Simulation summary

r2SCAN+U shifted to the HSE06 gap predicts that Ba2AgCo3F12 (C2/m, no. 12) has a refractive index at 589 nm (at 10° from c) of 1.61, a refractive index at 589 nm (along b) of 1.62 and a refractive index at 589 nm (at 42° from a) of 1.69.
r2SCAN+rVV10 shifted to the HSE06 gap gives Fr2CoS2 (Ibam, no. 72) a refractive index at 589 nm (along a) of 2.06, a refractive index at 589 nm (along b) of 2.06 and a refractive index at 589 nm (along c) of 2.25.
r2SCAN shifted to the HSE06 gap gives NaBe2GaCl6 (C2/c, no. 15) a refractive index at 589 nm (at 27° from a) of 1.78, a refractive index at 589 nm (along b) of 1.80 and a refractive index at 589 nm (at 43° from c) of 1.82.
r2SCAN shifted to the HSE06 gap + spin-orbit coupling predicts that InAt (Cmcm, no. 63) has a refractive index at 589 nm (along a) of 4.38, a refractive index at 589 nm (along b) of 4.42 and a refractive index at 589 nm (along c) of 4.72.
r2SCAN+rVV10 shifted to the HSE06 gap predicts that Hg2TeO4 (C2/c, no. 15) has a refractive index at 589 nm (perpendicular to the ab plane) of 2.14, a refractive index at 589 nm (along b) of 2.22 and a refractive index at 589 nm (along a) of 2.67.
r2SCAN shifted to the HSE06 gap gives scheelite-type LiBiMo2O8 (I-4, no. 82) a refractive index at 589 nm (across c) of 2.42 and a refractive index at 589 nm (along c) of 2.30.
r2SCAN shifted to the HSE06 gap predicts that rubidium metatitanate (Cmcm, no. 63) has a refractive index at 589 nm (along a) of 1.79, a refractive index at 589 nm (along b) of 1.86 and a refractive index at 589 nm (along c) of 1.85.
r2SCAN shifted to the HSE06 gap gives Mg6Sn2Ge (Immm) a refractive index at 589 nm (along a) of 5.49, a refractive index at 589 nm (along b) of 5.56 and a refractive index at 589 nm (along c) of 5.68.
r2SCAN shifted to the HSE06 gap gives Li5OsO6 (C2/m, no. 12) a refractive index at 589 nm (along b) of 0.17, a refractive index at 589 nm (along a) of 1.50 and a refractive index at 589 nm (perpendicular to the ab plane) of 2.38.
r2SCAN shifted to the HSE06 gap predicts that Cu2InO4 (I41/a) has a refractive index at 589 nm (across c) of 2.84 and a refractive index at 589 nm (along c) of 3.56.
r2SCAN shifted to the HSE06 gap predicts that PrEr3S6 (P2_1/m, no. 11) has a refractive index at 589 nm (at 9° from a) of 2.64, a refractive index at 589 nm (along b) of 2.67 and a refractive index at 589 nm (nearly perpendicular to the ab plane) of 2.68.
r2SCAN shifted to the HSE06 gap predicts that BaGa4O7 (Pmn2_1, no. 31) has a refractive index at 589 nm (along a) of 1.80, a refractive index at 589 nm (along b) of 1.78 and a refractive index at 589 nm (along c) of 1.79.